Calculated properties

4H-silicon carbide in #186, defect pair of a carbon-on-silicon antisite defect and an oxygen-on-carbon substitution, 4H host, defect with charge +1 and Cs point-group symmetry | r2SCAN meta-GGA | ⟨d(C–C)⟩ over 3 C neighbors of the defect C 1.576 angstrom | average distance between the defect O atom and 3 neighboring Si atoms 1.836 angstrom | net spin magnetic moment 1 Bohr magnetons